| formula | case | functional | one-dimensional root-mean-square displacement of fluorine at 298 K from r2SCAN [Å] |
|---|---|---|---|
| cubic potassium trifluorozincate | element: F | r²SCAN, harmonic | 0.123 |